DFT results

1. Co (P63/mmc), in uniaxial strain normal to (11-20), lateral lattice held: PBEsol (remark: past the first instability in PBEsol) in-plane normal stress (along [0001], at the highest stress, positive in tension) 35.4 GPa, in-plane normal stress (perpendicular to [0001] in the plane, at the highest stress, positive in tension) 38.6 GPa, shortest Co-Co distance (among the unstrained crystal's neighbours, at the highest stress) 2.75 Å, longest Co-Co distance (among the unstrained crystal's neighbours, at the highest stress) 3.78 Å